Calculated properties

## hexagonal Zr5Si3(10-10) on top of hexagonal WSe2(0001)
r2SCAN+rVV10 results
remark: this method failed a lab check: work of separation
work of interfacial separation: 1.34 J/m2

## monoclinic TiO(20-1) on top of tetragonal BaNb4O6(001)
r2SCAN+rVV10 results
work of interfacial separation: 2.85 J/m2
shortest nearest-neighbour distance across the interface: 2.04 Å
contact potential difference V_CPD: -0.32 eV

## orthorhombic AlTaO4(010) on top of tetragonal CaO2(001)
r2SCAN+rVV10 results
work of interfacial separation: 1.18 J/m2
shortest nearest-neighbour distance across the interface: 2.08 Å
interfacial dipole: 1.10 eV

## orthorhombic ScGe(010) on top of orthorhombic SrSn(010)
r2SCAN+rVV10 results
work of interfacial separation: 0.82 J/m2
shortest nearest-neighbour distance across the interface: 3.04 Å
contact potential difference V_CPD: 0.74 eV

## hexagonal CrSb(10-10) on top of D03 LaMg3(100)
r2SCAN+rVV10 results
work of interfacial separation: 2.30 J/m2
shortest nearest-neighbour distance across the interface: 2.70 Å
contact potential difference V_CPD: 1.98 eV

## P-4m2 CdZnTe2(112) [zincblende (110)] on P-4m2 InGaSb2(112) [zincblende (110)], fit 2
r2SCAN+rVV10 results
work of separation (WoS): 0.96 J/m2
smallest atom-to-atom distance between the two slabs: 2.62 Å
interfacial dipole: 0.10 eV

## interface between Pb(001) and Y2SiO5(001)
r2SCAN+rVV10 results
remark: this method failed a lab check: a work of adhesion's change between two substrates
work of separation (WoS): 0.51 J/m2
W_adh (upper limit 2 × metal surface energy): 0.51 J/m2
contact angle: 85 degrees

## I4/mmm Bi2O2Se(101) on Pna21 ZnCl2(010)
r2SCAN+rVV10 results
work of interfacial separation: 0.59 J/m2
shortest nearest-neighbour distance across the interface: 1.92 Å
interfacial dipole: -2.48 eV

## zinc-blende AlSb(110) on top of rhombohedral CdCN2(01-12)
r2SCAN+rVV10 results
work of interfacial separation: 0.59 J/m2
shortest nearest-neighbour distance across the interface: 1.88 Å
interfacial dipole: 0.41 eV

## Sb(0001) on BaWO4(101) (scheelite structure)
r2SCAN+rVV10 results
remark: this method failed a lab check: a work of adhesion's change between two substrates
work of separation (WoS): 0.24 J/m2
W_adh (upper limit 2 × metal surface energy): 0.24 J/m2

## orthorhombic SrCaSi(001) on top of tetragonal PbClF(001)
r2SCAN+rVV10 results
work of interfacial separation: 0.85 J/m2
shortest nearest-neighbour distance across the interface: 2.61 Å
interfacial dipole: -2.11 eV

## trigonal SrZn2P2(10-11) on top of α-Ge3N4(10-10)
r2SCAN+rVV10 results
work of interfacial separation: 1.66 J/m2
shortest nearest-neighbour distance across the interface: 1.89 Å
interfacial dipole: -0.88 eV

## Nb(110) on HfN(110) (rock salt structure)
r2SCAN+rVV10 results
work of separation (WoS): 3.80 J/m2
W_adh (upper limit 2 × metal surface energy): 3.80 J/m2
contact angle: 58 degrees
interfacial spacing d: 1.99 Å

## MAX-phase Ti2AlN(0001) on top of tetragonal AgTaF6(001)
r2SCAN+rVV10 results
remark: this method failed a lab check: work of separation
work of interfacial separation: 1.84 J/m2

## hexagonal Pd2Si(10-10) on top of cubic Li2S(110)
r2SCAN+rVV10 results
remark: this method failed a lab check: work of separation
work of interfacial separation: 0.90 J/m2

## I4/mcm Mo2B(001) on Fd-3m PrPt2(100)
r2SCAN+rVV10 results
work of interfacial separation: 3.90 J/m2
shortest nearest-neighbour distance across the interface: 2.64 Å
contact potential difference V_CPD: 0.76 eV

## rhombohedral LiNbO3(11-20) on top of rhombohedral ZnSnF6(11-20)
r2SCAN+rVV10 results
work of interfacial separation: 0.98 J/m2
shortest nearest-neighbour distance across the interface: 1.90 Å
interfacial dipole: -1.34 eV

## α2-Ti3Al(0001) on top of trigonal Sm2O2S(0001)
r2SCAN+rVV10 results
remark: this method failed a lab check: work of separation
work of interfacial separation: 2.04 J/m2

## Pnma Mg2SiO4(101) on F-43m ZnSe(100)
r2SCAN+rVV10 results
work of interfacial separation: 1.28 J/m2
shortest nearest-neighbour distance across the interface: 1.88 Å
interfacial dipole: -1.43 eV

## Pnma SrZrO3(001) on Pnma YScO3(001)
r2SCAN+rVV10 results
work of interfacial separation: 3.13 J/m2
shortest nearest-neighbour distance across the interface: 2.07 Å
interfacial dipole: 0.10 eV

## Pnma CaH2(011) on Fm-3m AgCl(100)
r2SCAN+rVV10 results
work of interfacial separation: 1.03 J/m2
shortest nearest-neighbour distance across the interface: 1.71 Å
interfacial dipole: -0.73 eV

## γ′-Cu3Al(100) on top of trigonal Co2AlSi2(0001)
r2SCAN+rVV10 results
work of interfacial separation: 2.75 J/m2
shortest nearest-neighbour distance across the interface: 2.20 Å
contact potential difference V_CPD: -0.16 eV

## Pnma Pd3B(010) on Pnma TaVO5(100)
r2SCAN+rVV10 results
remark: this method failed a lab check: work of separation
work of interfacial separation: 0.54 J/m2

## Ca(111) on TaN-ended Ta2N(−12−11) (ε-Fe2N structure)
r2SCAN+rVV10 results
work of separation (WoS): 2.08 J/m2
W_adh (upper limit 2 × metal surface energy): 1.12 J/m2
contact angle: 0 degrees
interfacial spacing d: 2.58 Å

## orthorhombic TiSi(001) on top of orthorhombic MoO3(100)
r2SCAN+rVV10 results
remark: this method failed a lab check: work of separation
work of interfacial separation: 1.46 J/m2

## tetragonal PrOBr(001) on top of orthorhombic Zn2SnO4(010) [spinel (110)]
r2SCAN+rVV10 results
work of interfacial separation: 0.34 J/m2
shortest nearest-neighbour distance across the interface: 3.06 Å
interfacial dipole: -0.82 eV

## monoclinic Ta2Se3(10-1) on top of tetragonal ZrSiS(001)
r2SCAN+rVV10 results
work of interfacial separation: 0.32 J/m2
shortest nearest-neighbour distance across the interface: 3.26 Å
contact potential difference V_CPD: -0.18 eV

## scheelite CaWO4(001) on top of hexagonal YCuO2(10-10)
r2SCAN+rVV10 results
work of interfacial separation: 0.88 J/m2
shortest nearest-neighbour distance across the interface: 2.28 Å
interfacial dipole: 0.28 eV

## cubic Ge(110) on top of tetragonal AlGaAs2(100) [zincblende (110)]
r2SCAN+rVV10 results
work of separation (WoS): 2.14 J/m2
smallest atom-to-atom distance between the two slabs: 2.47 Å
interfacial dipole: 0.28 eV

## interface between Ni(001) and K-terminated KMgF3(001)
r2SCAN+rVV10 results
remark: this method failed a lab check: a work of adhesion's change between two substrates
work of separation (WoS): 0.34 J/m2
W_adh (upper limit 2 × metal surface energy): 0.34 J/m2
contact angle: 152 degrees

## interface between AgMg(110) and Zr-terminated Zr2SnC(0001)
r2SCAN+rVV10 results
work of separation (WoS): 2.75 J/m2
W_adh (upper limit 2 × metal surface energy): 2.18 J/m2
contact angle: 0 degrees
interfacial spacing d: 2.56 Å

## Pm-3m HfRu(110) on Fm-3m NbN(100)
r2SCAN+rVV10 results
work of interfacial separation: 3.28 J/m2
shortest nearest-neighbour distance across the interface: 2.39 Å
contact potential difference V_CPD: 1.20 eV